Relaxed structures from a DFT study of an ordered monolayer of the carboxylic acid C7H6O2 (R-COOH → RCOO* + ½ H2, R = phenyl) on bare TiC(100)

They can include metastable forms, forms that only their symmetry keeps from distorting, and reference structures, such as a clean host or a free molecule. Many lattices were held, and may come from another functional. Learned potentials proposed many of the starting structures, and made any amorphous part.

A slab (34 C, 10 H, 4 O and 20 Ti atoms), relaxed in rev-vdW-DF2 with the first 20 atoms held:
68
Lattice="5.9315 3.3894 0 -3.3894 5.9315 0 0 0 30" pbc="T T F"
C 0 0 1
Ti -0.424 2.118 1
C 1.695 2.542 1
Ti 3.813 2.966 1
C -0.847 4.237 1
Ti 1.271 4.66 1
C 3.389 5.084 1
Ti -1.271 6.355 1
C 0.847 6.779 1
Ti 2.966 7.202 1
Ti 0 0 3.16
C -0.424 2.118 3.16
Ti 1.695 2.542 3.16
C 3.813 2.966 3.16
Ti -0.847 4.237 3.16
C 1.271 4.66 3.16
Ti 3.389 5.084 3.16
C -1.271 6.355 3.16
Ti 0.847 6.779 3.16
C 2.966 7.202 3.16
Ti -0.405 2.125 5.321
C 1.686 2.538 5.306
Ti 3.82 2.947 5.321
C -0.839 4.241 5.306
Ti 1.252 4.654 5.32
C 3.389 5.084 5.296
Ti -1.271 6.355 5.339
C 0.843 6.788 5.306
Ti 2.959 7.221 5.32
C 2.546 9.312 5.306
C -0.451 2.084 7.437
C 3.778 2.993 7.437
C 1.298 4.695 7.437
Ti 3.389 5.084 7.361
C 3 7.176 7.437
Ti 1.703 2.551 7.543
Ti 5.923 3.398 7.543
Ti -0.855 4.228 7.544
C -1.271 6.355 7.492
Ti 0.856 6.771 7.543
O 1.387 2.798 9.557
O -0.539 3.982 9.557
O 1.105 7.087 9.559
O 2.285 9.015 9.558
C 0.424 3.39 10.155
C 1.695 8.052 10.156
C 0.424 3.39 11.642
C 1.694 8.053 11.644
H -0.1 0.749 11.784
H 2.422 2.597 11.782
H -1.575 4.183 11.784
H 0.946 6.038 11.787
C 1.555 2.948 12.342
C 5.5 3.263 12.344
C -0.707 3.831 12.343
C 1.277 6.914 12.346
C 1.557 2.958 13.736
C 5.486 3.267 13.738
C -0.709 3.818 13.737
C 1.289 6.913 13.74
H -0.132 0.773 14.276
H 2.444 2.622 14.275
H -1.597 4.152 14.276
H 0.975 6.019 14.279
C 0.424 3.387 14.433
C 1.692 8.056 14.435
H 0.424 3.385 15.527
H 1.691 8.058 15.529

A slab (34 C, 10 H, 4 O and 20 Ti atoms), relaxed in rev-vdW-DF2 with the first 20 atoms held:
68
Lattice="0 11.0156 0 -4.2368 -0.8474 0 0 0 30" pbc="T T F"
Ti -2.118 -0.424 1
C 0 0 1
C -2.542 1.695 1
Ti -0.424 2.118 1
Ti -2.966 3.813 1
C -0.847 4.237 1
C -3.39 5.931 1
Ti -1.271 6.355 1
Ti -3.813 8.05 1
C -1.695 8.474 1
C -2.118 -0.424 3.16
Ti 0 0 3.16
Ti -2.542 1.695 3.16
C -0.424 2.118 3.16
C -2.966 3.813 3.16
Ti -0.847 4.237 3.16
Ti -3.39 5.931 3.16
C -1.271 6.355 3.16
C -3.813 8.05 3.16
Ti -1.695 8.474 3.16
C -2.535 1.702 5.308
Ti -0.428 2.124 5.335
Ti -2.958 3.795 5.322
C -0.853 4.227 5.301
C -3.391 5.932 5.304
Ti -1.274 6.355 5.305
Ti -3.812 8.07 5.322
C -1.703 8.481 5.302
C -4.227 10.164 5.307
Ti -2.12 10.585 5.334
C -2.088 -0.384 7.444
C -0.381 2.094 7.444
C -3.016 3.854 7.442
Ti -3.4 5.93 7.374
C -3.844 7.995 7.444
Ti -4.225 -0.837 7.536
Ti -2.526 1.688 7.537
Ti -0.851 4.251 7.537
C -1.279 6.355 7.467
Ti -1.694 8.459 7.541
O -1.121 3.956 9.545
O -3.902 9.933 9.546
O -2.33 2.048 9.553
O -2.05 8.639 9.558
C -1.783 3.039 10.145
C -3.004 9.254 10.149
C -1.945 3.156 11.618
C -3.082 9.162 11.632
H -1.063 5.12 11.702
H -0.508 0.358 11.754
H -2.875 1.222 11.808
H -1.439 7.776 11.789
C -2.536 2.112 12.343
C -1.525 4.318 12.282
C -2.195 8.339 12.341
C -4.051 9.905 12.323
C -2.693 2.222 13.723
C -1.696 4.429 13.66
C -2.276 8.269 13.73
C -4.122 9.837 13.713
H -0.649 0.244 14.242
H -1.365 5.331 14.177
H -3.161 1.407 14.28
H -1.571 7.645 14.283
C -2.275 3.381 14.382
C -3.234 9.019 14.417
H -2.406 3.471 15.464
H -3.29 8.965 15.508

A slab (34 C, 10 H, 4 O and 20 Ti atoms), relaxed in rev-vdW-DF2 with the first 20 atoms held:
68
Lattice="0 11.0156 0 -4.2368 -0.8474 0 0 0 30" pbc="T T F"
Ti -2.118 -0.424 1
C 0 0 1
C -2.542 1.695 1
Ti -0.424 2.118 1
Ti -2.966 3.813 1
C -0.847 4.237 1
C -3.39 5.931 1
Ti -1.271 6.355 1
Ti -3.813 8.05 1
C -1.695 8.474 1
C -2.118 -0.424 3.16
Ti 0 0 3.16
Ti -2.542 1.695 3.16
C -0.424 2.118 3.16
C -2.966 3.813 3.16
Ti -0.847 4.237 3.16
Ti -3.39 5.931 3.16
C -1.271 6.355 3.16
C -3.813 8.05 3.16
Ti -1.695 8.474 3.16
C -2.542 1.695 5.3
Ti -0.424 2.119 5.301
Ti -2.973 3.832 5.32
C -0.842 4.248 5.298
C -3.394 5.925 5.312
Ti -1.264 6.351 5.338
Ti -3.82 8.053 5.338
C -1.69 8.479 5.312
Ti -2.111 10.573 5.32
C -0.006 11.005 5.298
C -2.163 -0.382 7.436
Ti -2.542 1.695 7.37
C -2.922 3.771 7.438
C -3.777 8.021 7.45
Ti -0.005 0.017 7.528
C -0.424 2.119 7.46
Ti -0.841 4.218 7.531
Ti -3.386 5.936 7.545
C -1.309 6.383 7.45
Ti -1.697 8.468 7.546
O -0.601 4.514 9.529
O -0.261 10.747 9.522
O -3.612 5.564 9.569
O -1.495 8.855 9.574
C -4.217 4.6 10.148
C -0.925 9.845 10.144
H -0.112 0.93 11.621
C -4.209 4.535 11.634
C -1.042 9.999 11.618
H -0.923 3.447 11.698
H -3.289 6.463 11.843
H -1.971 8.082 11.891
C -0.573 0.154 12.236
C -0.503 4.261 12.292
C -3.689 5.6 12.379
C -1.618 8.984 12.392
C -0.683 0.302 13.616
C -0.509 4.214 13.684
C -3.704 5.551 13.771
C -1.717 9.133 13.774
H -0.297 1.203 14.096
H -0.949 3.355 14.194
H -3.307 6.387 14.35
C -4.23 4.434 14.424
H -2.161 8.338 14.377
C -1.253 10.299 14.387
H -0.01 5.246 15.517
H -1.333 10.415 15.471

A slab (19 C, 5 H, 2 O and 12 Ti atoms), relaxed in rev-vdW-DF2 with the first 12 atoms held:
38
Lattice="-3.3894 5.9315 0 -4.2368 -0.8474 0 0 0 30" pbc="T T F"
Ti -2.118 -0.424 1
C 0 0 1
Ti -4.66 1.271 1
C -2.542 1.695 1
C -5.084 3.389 1
Ti -2.966 3.813 1
C -2.118 -0.424 3.16
Ti 0 0 3.16
C -4.66 1.271 3.16
Ti -2.542 1.695 3.16
Ti -5.084 3.389 3.16
C -2.966 3.813 3.16
Ti -2.119 -0.423 5.304
C 0 0 5.306
Ti -4.668 1.287 5.326
C -2.537 1.704 5.307
C -5.089 3.38 5.305
Ti -2.958 3.796 5.326
Ti 0 0 7.376
C -3.009 3.851 7.447
C -2.119 -0.422 7.479
C -4.62 1.234 7.452
Ti -2.535 1.678 7.544
Ti -5.09 3.406 7.537
O -5.337 3.086 9.546
O -2.316 2.029 9.56
C -1.731 3 10.151
C -1.791 3.06 11.635
H -5.216 4.208 11.71
H -2.624 1.082 11.834
C -5.599 3.372 12.3
C -2.277 1.969 12.369
C -5.662 3.437 13.69
C -2.321 2.033 13.76
H -5.326 4.34 14.207
H -2.705 1.184 14.331
C -1.898 3.19 14.421
H -1.94 3.24 15.512

A slab (42 C, 10 H, 4 O and 28 Ti atoms), relaxed in rev-vdW-DF2 with the first 28 atoms held:
84
Lattice="-5.9315 7.6262 0 -5.9315 -3.3894 0 0 0 30" pbc="T T F"
Ti -6.355 -1.271 1
C -4.237 -0.847 1
Ti -2.118 -0.424 1
C 0 0 1
C -6.779 0.847 1
Ti -4.66 1.271 1
C -2.542 1.695 1
C -9.321 2.542 1
Ti -7.202 2.966 1
C -5.084 3.389 1
Ti -2.966 3.813 1
Ti -9.745 4.66 1
C -7.626 5.084 1
Ti -5.508 5.508 1
C -6.355 -1.271 3.16
Ti -4.237 -0.847 3.16
C -2.118 -0.424 3.16
Ti 0 0 3.16
Ti -6.779 0.847 3.16
C -4.66 1.271 3.16
Ti -2.542 1.695 3.16
Ti -9.321 2.542 3.16
C -7.203 2.966 3.16
Ti -5.084 3.389 3.16
C -2.966 3.813 3.16
C -9.745 4.661 3.16
Ti -7.626 5.084 3.16
C -5.508 5.508 3.16
C -5.931 -3.387 5.31
Ti -6.349 -1.285 5.328
C -4.238 -0.849 5.311
Ti -2.118 -0.424 5.34
C -6.783 0.84 5.306
Ti -4.641 1.259 5.315
C -2.543 1.69 5.307
C -9.317 2.55 5.305
Ti -7.212 2.982 5.3
C -5.084 3.389 5.302
Ti -2.957 3.796 5.3
Ti -9.751 4.674 5.329
C -7.625 5.089 5.307
Ti -5.528 5.52 5.315
C -2.12 -0.422 7.421
Ti -6.782 0.858 7.384
C -4.71 1.3 7.433
Ti -9.318 2.531 7.385
Ti -5.084 3.39 7.375
C -5.46 5.48 7.437
C -6.37 -1.259 7.495
Ti -4.24 -0.839 7.548
C -8.903 0.44 7.481
C -7.199 2.953 7.483
C -9.734 4.651 7.495
Ti -5.925 7.617 7.548
Ti -2.539 1.692 7.55
Ti -7.628 5.085 7.551
O -4.112 -0.457 9.557
O -2.849 1.417 9.576
O -7.375 5.404 9.571
O -6.102 7.27 9.553
C -3.579 0.541 10.155
C -6.742 6.345 10.162
H -5.447 -0.76 11.568
C -3.872 0.708 11.602
C -6.752 6.383 11.648
H -11.129 4.482 11.743
H -8.312 4.909 11.823
H -2.371 2.227 11.893
C -4.899 -0.047 12.188
C -5.886 7.255 12.326
C -3.161 1.642 12.37
C -7.646 5.58 12.369
C -5.214 0.135 13.533
C -3.472 1.809 13.718
C -5.919 7.322 13.716
C -7.684 5.663 13.759
H -6.022 -0.446 13.984
H -11.174 4.611 14.243
C -4.498 1.059 14.3
H -2.918 2.535 14.318
H -8.391 5.047 14.321
C -6.823 6.533 14.434
H -4.746 1.202 15.354
H -6.858 6.597 15.524

A slab (42 C, 10 H, 4 O and 28 Ti atoms), relaxed in rev-vdW-DF2 with the first 28 atoms held:
84
Lattice="-5.9315 7.6262 0 -5.9315 -3.3894 0 0 0 30" pbc="T T F"
Ti -6.355 -1.271 1
C -4.237 -0.847 1
Ti -2.118 -0.424 1
C 0 0 1
C -6.779 0.847 1
Ti -4.66 1.271 1
C -2.542 1.695 1
C -9.321 2.542 1
Ti -7.202 2.966 1
C -5.084 3.389 1
Ti -2.966 3.813 1
Ti -9.745 4.66 1
C -7.626 5.084 1
Ti -5.508 5.508 1
C -6.355 -1.271 3.16
Ti -4.237 -0.847 3.16
C -2.118 -0.424 3.16
Ti 0 0 3.16
Ti -6.779 0.847 3.16
C -4.66 1.271 3.16
Ti -2.542 1.695 3.16
Ti -9.321 2.542 3.16
C -7.203 2.966 3.16
Ti -5.084 3.389 3.16
C -2.966 3.813 3.16
C -9.745 4.661 3.16
Ti -7.626 5.084 3.16
C -5.508 5.508 3.16
Ti -6.35 -1.284 5.324
C -4.23 -0.851 5.307
Ti -2.118 -0.424 5.336
C -0.006 0.003 5.306
C -6.777 0.849 5.306
Ti -4.639 1.263 5.313
C -2.539 1.693 5.307
C -9.323 2.541 5.305
Ti -7.207 2.979 5.303
C -5.084 3.389 5.312
Ti -2.961 3.799 5.302
Ti -9.75 4.673 5.324
C -7.628 5.085 5.307
Ti -5.53 5.515 5.313
C -6.338 -1.22 7.436
C -2.118 -0.424 7.418
Ti -6.769 0.861 7.383
Ti -9.331 2.529 7.383
Ti -5.083 3.389 7.395
C -9.762 4.609 7.436
Ti -4.235 -0.841 7.539
C -8.903 0.436 7.486
C -4.673 1.29 7.493
Ti -2.523 1.706 7.549
C -7.197 2.953 7.486
Ti -7.644 5.072 7.549
C -5.494 5.489 7.493
Ti -5.933 7.619 7.538
O -3.929 -1.083 9.551
O -0.302 0.241 9.551
O -2.139 1.558 9.561
O -8.024 5.226 9.561
C -1.187 0.94 10.154
C -8.97 5.852 10.155
C -1.113 1.038 11.634
C -9.028 5.774 11.636
H -2.362 2.791 11.711
H -7.779 4.021 11.728
H -4.345 -0.106 11.817
H -5.792 6.922 11.829
C -1.795 2.067 12.299
C -8.339 4.756 12.311
C -3.814 -0.89 12.361
C -0.386 0.089 12.366
C -1.743 2.147 13.69
C -8.374 4.7 13.703
C -3.818 -0.932 13.752
C -0.365 0.156 13.756
H -8.196 -0.434 14.208
H -7.845 3.902 14.229
H -4.359 -0.17 14.316
H -5.746 7.031 14.326
C -1.037 1.186 14.418
C -9.069 5.675 14.423
H -1.01 1.241 15.509
H -9.08 5.641 15.516

A slab (42 C, 10 H, 4 O and 28 Ti atoms), relaxed in rev-vdW-DF2 with the first 28 atoms held:
84
Lattice="-5.9315 7.6262 0 -5.9315 -3.3894 0 0 0 30" pbc="T T F"
Ti -6.355 -1.271 1
C -4.237 -0.847 1
Ti -2.118 -0.424 1
C 0 0 1
C -6.779 0.847 1
Ti -4.66 1.271 1
C -2.542 1.695 1
C -9.321 2.542 1
Ti -7.202 2.966 1
C -5.084 3.389 1
Ti -2.966 3.813 1
Ti -9.745 4.66 1
C -7.626 5.084 1
Ti -5.508 5.508 1
C -6.355 -1.271 3.16
Ti -4.237 -0.847 3.16
C -2.118 -0.424 3.16
Ti 0 0 3.16
Ti -6.779 0.847 3.16
C -4.66 1.271 3.16
Ti -2.542 1.695 3.16
Ti -9.321 2.542 3.16
C -7.203 2.966 3.16
Ti -5.084 3.389 3.16
C -2.966 3.813 3.16
C -9.745 4.661 3.16
Ti -7.626 5.084 3.16
C -5.508 5.508 3.16
C -5.928 -3.381 5.304
Ti -6.363 -1.256 5.33
C -4.235 -0.842 5.305
Ti -2.138 -0.41 5.314
C -6.779 0.844 5.313
Ti -4.661 1.271 5.341
C -2.541 1.698 5.313
C -9.324 2.534 5.305
Ti -7.183 2.951 5.314
C -5.085 3.385 5.305
Ti -2.957 3.798 5.331
Ti -9.753 4.677 5.298
C -7.626 5.084 5.301
Ti -5.499 5.491 5.298
C -2.067 -0.448 7.433
C -4.658 1.272 7.423
Ti -9.322 2.552 7.383
C -7.252 2.991 7.435
Ti -7.626 5.084 7.373
Ti -5.929 7.616 7.383
C -6.342 -1.28 7.499
Ti -4.238 -0.85 7.542
Ti -5.083 3.393 7.543
C -2.974 3.823 7.499
C -9.738 4.645 7.477
C -5.512 5.523 7.479
Ti -6.781 0.858 7.56
Ti -2.54 1.686 7.559
O -3.924 -0.601 9.547
O -5.374 3.134 9.548
O -6.571 1.216 9.579
O -2.721 1.313 9.582
C -3.269 0.311 10.16
C -5.988 2.194 10.163
H -3.702 -1.902 11.622
C -3.123 0.174 11.632
C -6.022 2.256 11.647
H -5.415 4.323 11.706
H -6.594 0.192 11.859
H -2.547 2.229 11.914
C -3.385 -1.061 12.243
C -5.69 3.451 12.303
C -6.361 1.118 12.39
C -2.727 1.272 12.409
C -3.235 -1.2 13.621
C -5.713 3.509 13.694
C -2.606 1.134 13.789
C -6.358 1.175 13.782
H -9.354 5.459 14.093
H -5.466 4.443 14.204
C -2.85 -0.102 14.395
H -6.588 0.279 14.364
H -2.33 1.996 14.4
C -6.042 2.37 14.435
H -2.746 -0.208 15.478
H -6.044 2.411 15.527

A slab (28 C and 28 Ti atoms), relaxed in rev-vdW-DF2 with the first 28 atoms held:
56
Lattice="-5.9315 7.6262 0 -5.9315 -3.3894 0 0 0 30" pbc="T T F"
Ti -6.355 -1.271 1
C -4.237 -0.847 1
Ti -2.118 -0.424 1
C 0 0 1
C -6.779 0.847 1
Ti -4.66 1.271 1
C -2.542 1.695 1
C -9.321 2.542 1
Ti -7.202 2.966 1
C -5.084 3.389 1
Ti -2.966 3.813 1
Ti -9.745 4.66 1
C -7.626 5.084 1
Ti -5.508 5.508 1
C -6.355 -1.271 3.16
Ti -4.237 -0.847 3.16
C -2.118 -0.424 3.16
Ti 0 0 3.16
Ti -6.779 0.847 3.16
C -4.66 1.271 3.16
Ti -2.542 1.695 3.16
Ti -9.321 2.542 3.16
C -7.203 2.966 3.16
Ti -5.084 3.389 3.16
C -2.966 3.813 3.16
C -9.745 4.661 3.16
Ti -7.626 5.084 3.16
C -5.508 5.508 3.16
Ti -6.355 -1.271 5.294
C -4.237 -0.847 5.315
Ti -2.118 -0.424 5.295
C 0 0 5.314
C -6.779 0.847 5.315
Ti -4.66 1.271 5.295
C -2.542 1.694 5.315
C -9.321 2.542 5.315
Ti -7.203 2.966 5.294
C -5.084 3.389 5.315
Ti -2.966 3.813 5.295
Ti -9.745 4.661 5.295
C -7.626 5.084 5.315
Ti -5.508 5.508 5.294
Ti -4.237 -0.847 7.394
Ti 0 0 7.393
Ti -6.779 0.848 7.394
Ti -2.542 1.695 7.394
Ti -9.321 2.542 7.393
Ti -5.084 3.389 7.393
Ti -7.626 5.085 7.394
C -6.355 -1.271 7.504
C -2.118 -0.424 7.504
C -4.66 1.271 7.506
C -7.203 2.966 7.504
C -2.966 3.813 7.505
C -9.745 4.66 7.505
C -5.508 5.507 7.504
